Calculated properties

r2SCAN+U run on CsVMoCl6 [P3m1] finished: formation energy per atom = -1.7 eV/atom